compound; symmetry; theory; remark; ΔHf [eV per atom]
Nb4Rh; I4/m; DFT-HSE06; -; -0.28
InPt2Y; Fm-3m; DFT-HSE06; doubtful: it includes the strain energy of another functional's geometry; -1.08
HfIn2Y; P4/mmm; DFT-HSE06; doubtful: it includes the strain energy of another functional's geometry; -0.27
AuCu2In; P4/mmm; DFT-r2SCAN; -; -0.07
ClCsO6Pd; P312; DFT-HSE06; -; -0.02
Mg2NiAu; Fm-3m; DFT-HSE06; -; -0.36
Al2MoNi3; P4/mmm; RPA@r²SCAN; -; -0.37
CCuS2V2; P3m1; PET-OMAD-S (machine-learned potential); -; -0.68
NbNiSn; P63/mmc; DFT-PBEsol; -; -0.23
Ba2LuSbO6; Fm-3m; SCAN; doubtful: it includes the strain energy of another functional's geometry; -3.02
AlLaPd2; P63/mmc; AM05; -; -0.84
AgCd2Sc; Fm-3m; SevenNet-l3i5 (machine-learned potential); -; -0.22